Within r²SCAN0, Ca2Zr3O8 in C2/m is found to have an atomic volume of 14 Å3/atom.
Within DFT-r2SCAN, InNiSr4 in P-1, triclinic (wavelength: 633, thickness: 10) is found to have an average 400–700 nm optical absorption per particle volume for a small spherical nanoparticle in water of 30.3 μm² per μm³, an average 700–1350 nm optical absorption per particle volume for a small spherical nanoparticle in water of 7.3 μm² per μm³ and an imaginary part of the interband dielectric function averaged over 800–2500 nm of 30.0.
RhSm2Sr5 in R-3m, rhombohedral was studied in DFT-r2SCAN (remark: 4f moments left out), where its largest atomic magnetic moment equals 0.13 μ_B, its saturation magnetization equals 0.03 T and its Fermi-level spin polarization magnitude equals 22 %.
Mn9Nd7O28 in Pm, monoclinic (temperature: 300) was studied in Boltzmann equation in r²SCAN (remark: without scattering by spins), where its directionally averaged lattice thermal conductivity κL at 300 K from the r2SCAN phonon BTE equals 3.93 W m-1 K-1, its smallest principal value of the lattice thermal conductivity tensor at 300 K from the Boltzmann transport equation with r²SCAN equals 3.53 W m-1 K-1 and its max-to-min anisotropy ratio of the phonon thermal conductivity at 300 K from r²SCAN BTE calculations equals 1.26.